r2SCAN meta-GGA predicts that Ga4Sb3As (Amm2) has an average bond length from Sb to its 4 closest atoms of 2.646 Å.
GGA-PBEsol gives Ti-site W (W$_{Ti}$) (site 2 of 2) in Ti$_3$Ta$_5$C$_8$ (No. 21) (1 in 6) a substitution energy of 2.22 eV.
PET-OMat-S (machine-learned potential) gives a neutral Nb vacancy (8-fold site) in Nb7Ir6 (R-3m) (52-atom cell, Ir-rich) a formation enthalpy of 2.48 eV.
MACE-MPA-0 (machine-learned potential) predicts that Al$_3$Zn$_2$AuY$_3$ (No. 189) has a formation energy from the elements of -0.59 eV atom⁻¹.
r2SCAN+D3(BJ)-ATM gives CaCu2Sb2O4Se2 (I4/mmm) a density of states N(E) averaged over approximately E$_F$ ± 0.4 eV of 0.343 states/eV per atom.
r2SCAN meta-GGA predicts that the CoOsBaO$_6$ (11-20) surface (No. 149) (7.6 Å film) has a net magnetization of 0.33 μB per atom.
HSE06 hybrid DFT predicts that a neutral Mn self-interstitial (Mn$_{i}$) in MnYSi (No. 62) (24-atom cell) has a density of states N(E) averaged over approximately E$_F$ ± 0.4 eV of 0.406 states/eV per atom, a spin polarization near the Fermi level of -3.77 %, a net spin magnetisation per cell of 4.351 μ_B and a largest atomic spin magnetic moment of 4.180 μ_B.
MACE-MPA-0 (machine-learned potential) gives a neutral Ca interstitial in Ca2AlO4 (I4/mmm) (35-atom cell, from the pure elements) a formation enthalpy of -4.34 eV.
HSE06+D3(BJ) predicts that a sheet of TaTe$_2$ (No. 160) (2 layers) has a density of states N(E) averaged over approximately E$_F$ ± 0.2 eV of 0.743 states/eV per atom.
r2SCAN meta-GGA gives Cu-site Fe (Fe$_{Cu}$) (site 1 of 3) in γ-MoCuO$_4$ (1 in 6) a cell length a of 6.372 Å, a b lattice parameter of 7.868 Å, a c-axis lattice parameter of 9.654 Å, an average distance from the dopant site to its 4 nearest neighbors of 1.973 Å and a relative variation of the volume per atom of -0.678 %.
r2SCAN meta-GGA predicts that Fe substituting for Pt (next to 3 S and 3 Se) in a sheet of VPt3S4Se4 (1 in 9) (remark: doubtful) has a work function φ of 5.50 eV.
GGA-PBEsol predicts that the InAu$_2$SbBi$_2$ (11-20) surface (No. 160) (4.7 Å film) has an electron affinity (EA) of 4.07 eV.
MACE-MPA-0 (machine-learned potential) gives Al$_4$NiRh$_2$Ru (No. 38) a volume of 13.2 Å3/atom.
CAM-B3LYP gives a neutral Cl-on-Au antisite in Fr4AuCl3 (Cmmm) (32-atom cell) a calculated largest gap near E$_F$ of 6.486 eV and a calculated energy separation between the highest filled and lowest empty states of 6.486 eV.
HSE06 hybrid DFT gives the (11-20) surface of Mg2Zn3Se4Te (R3m) (4.1 Å film) a surface energy per unit area of 0.25 J/m2.
GGA-PBEsol predicts that a neutral Po self-interstitial (Po$_{i}$) in LaPo (No. 225) (32-atom cell) has a density of states N(E) averaged over approximately E$_F$ ± 0.4 eV of 0.760 states/eV per atom.